Simulation summary

| Compound | Symmetry | Functional | Result |
|---|---|---|---|
| triclinic Cl7 K1 Sb2 | P$\bar{1}$, no. 2 | r2SCAN+rVV10 | effective mass of holes in a direction inclined at 8° to [1$\bar{1}$$\bar{1}$] 3.1 m₀; effective mass of holes in a direction inclined at 20° to [11$\bar{1}$] 6.0 m₀; m$_h$* (28° from a) 9.9 m₀ |
| tetragonal Cs1 H2 Se2 Tl1 | I4/m, no. 87 | r2SCAN+rVV10 | effective hole mass parallel to the ab plane 1.2 m₀; hole mass parallel to the c-axis 1.7 m₀ |
| monoclinic Co1 Rb1 S3 Zr1 | P2$_1$/m, no. 11 | DFT (r2SCAN) | m*$_h$,b 2.2 m₀; hole effective mass at 19 degrees from the direction perpendicular to the ab plane 29 m₀; m$_h$* (19° from a) 35 m₀ |
| trigonal Ag2 Cl8 Cs3 Sc1 | P$\bar{3}$m1, no. 164 | r2SCAN+rVV10 | effective hole mass parallel to the ab plane 11 m₀; hole mass parallel to the c-axis 7.8 m₀ |
| monoclinic Ag1 Cl5 Na1 Pu1 | C2/c, no. 15 | r2SCAN+rVV10 | hole mass parallel to the c-axis 25 m₀ |
| orthorhombic cesium difluorophosphate (CsPO$_2$F$_2$) | Pnma, no. 62 | DFT (r2SCAN) | m*$_h$,b 19 m₀; hole mass parallel to the c-axis 36 m₀; hole effective mass along [100] 47 m₀ |
| tetragonal Br3 Cs2 K5 O2 | I4/mmm, no. 139 | r2SCAN+rVV10 | effective hole mass parallel to the ab plane 1.7 m₀; hole mass parallel to the c-axis 26 m₀ |
| tetragonal Cu2 Dy1 Lu1 O2 Se2 | P4mm, no. 99 | DFT (r2SCAN) | effective hole mass parallel to the ab plane 0.60 m₀; hole mass parallel to the c-axis 3.1 m₀ |
| tetragonal I1 O1 Pm1 | P4/nmm, no. 129 | r2SCAN+rVV10 | effective hole mass parallel to the ab plane 0.67 m₀; hole mass parallel to the c-axis 1.7 m₀ |
| wolframite-type magnesium tungsten oxide | P2/c, no. 13 | DFT (r2SCAN) | hole effective mass at 13 degrees from the direction perpendicular to the ab plane 2.3 m₀; m*$_h$,b 4.5 m₀; m$_h$* (13° from a) 4.8 m₀ |
| Rb3PbMn2F9 | P-3m1 | r2SCAN+U | effective hole mass parallel to the ab plane 3.3 m₀; hole mass parallel to the c-axis 24 m₀ |
| rhombohedral H1 Pa1 S1 Te1 | R3m, no. 160 | r2SCAN+rVV10 | effective hole mass parallel to the ab plane 1.5 m₀; hole mass parallel to the c-axis 1.1 m₀ |
| orthorhombic Cd1 Li1 O4 P1 | Pna2$_1$, no. 33 | DFT (r2SCAN) | hole mass parallel to the c-axis 2.5 m₀; hole effective mass along [100] 3.4 m₀; m*$_h$,b 4.5 m₀ |
| Mg2ScCl6 | P-1 | r2SCAN+rVV10 | effective mass of holes in a direction inclined at 26° to [1$\bar{1}$$\bar{1}$] 5.4 m₀; effective mass of holes in a direction inclined at 15° to [11$\bar{1}$] 9.0 m₀ |
| orthorhombic Ca1 Cl4 K2 | Pbam, no. 55 | r2SCAN+rVV10 | m*$_h$,b 2.3 m₀; hole mass parallel to the c-axis 3.2 m₀; hole effective mass along [100] 5.4 m₀ |
| monoclinic Au1 Ba1 Li1 S2 | P2/c, no. 13 | r2SCAN+rVV10 | effective mass of holes in a direction inclined at 6° to [10$\bar{1}$] 0.61 m₀; m*$_h$,b 0.98 m₀; effective mass of holes in a direction inclined at 9° to [101] 1.2 m₀ |